At the HISS level, K2H2FeOF5 (C2/c, #15) shows a computed largest spacing between adjacent energy levels near the Fermi level of 6.253 eV, a computed gap between the highest occupied and lowest unoccupied levels of 6.253 eV and a maximum site-projected spin moment of 4.298 μ_B. At the r2SCAN level, the FeSi2 (001) surface (P4/mmm, #123) (5.1 Å thick film) shows a density of states within about 0.2 eV of the Fermi energy of 0.476 states/eV per atom. At the BEEF-vdW level, Ti2NiFeO6 (R3, #146) (remark: doubtful: the cell isn't fully relaxed) shows a density of states within about 0.4 eV of the Fermi energy of 0.553 states/eV per atom, a spin polarisation of the electronic states near the Fermi level of -99.88 % and a maximum site-projected spin moment of 3.677 μ_B. According to HISS, the TcSrO3 (100) surface (C2/m, #12) (18.2 Å thick film) has a computed electronic band gap of 2.08 eV. At the PBEsol level, the BiAlPt2Zr2 (110) surface (I-42d, #122) (4.5 Å thick film) shows a work function Φ of 3.92 eV. At the r2SCAN level, a (010) film of NiCu2Al2 (about 7 Å thick ({001} on the underlying tetragonal axes), with Ga for the outermost Al) shows a work function Φ of 4.55 eV. At the PBEsol level, the Al3GaN2P2 (11-20) surface (P3m1, #156) (3.5 Å thick film) shows an electron affinity χ of 3.29 eV. According to MN12-SX, Ag2SiSTe2 (Cmc21, #36) has a computed electronic band gap of 1.51 eV. At the r2SCAN level, the ordered PbSe0.5Te0.5 (100) surface (Pmn21, #31) (11.4 Å thick film) shows a surface energy γ of 0.35 J/m^2. At the PBEsol level, a (110) film of LaPtAs (about 7 Å thick (on the ordered crystal's own axes), with Gd for the outermost La) shows a work function Φ of 3.91 eV. At the r²SCAN+SOC level, a substitutional Ag impurity at the Pd site (5-fold site) in Pd2LaSbP (Cmme, #67) (1/12 substitution) shows a density of states within about 0.4 eV of the Fermi energy of 0.382 states/eV per atom. According to r²SCAN+rVV10, the Sn4ZnCo2 (10-11) surface (R-3m, #166) (7.2 Å thick film) has a work function Φ of 4.55 eV.